DFT results

Formula & Symmetry & System & Method & Result \\
\hline
Ti₁₀PtSb₅ & I422 & neutral titanium on the antimony site (next to 10 Ti), 32-atom cell, from the pure elements & PBEsol & defect formation energy 2.2 eV \\
Bi2O2S & Pnnm & (100) surface, 5.7 Å film & HSE06 & E_vac − E_CBM 3.7 eV \\
Rh₆Al₂B(111) surface & Fm3̄m & 13.5 Å film & HSE06 & work function 4.8 eV \\
ordered Cs₀.₇₅K₀.₂₅NaSe₀.₅Te₀.₅ & I4mm & - & PBEsol & formation energy from the elements -1.0 eV per atom \\